When erbium replacing gallium ($\mathrm{Er_{Ga}}$) in ZnInGaO$_4$ (R3m) (ordered structural model, uncharged defect, orientation-averaged) is calculated with r2SCAN + T-matrix and Boltzmann transport (remark: this method missed its lab check; the real, disordered material conducts heat much less well), the critical defect density n$_c$ for a 10% loss of lattice thermal conductivity (LTC) at 300 K is 4e+19 per cm³.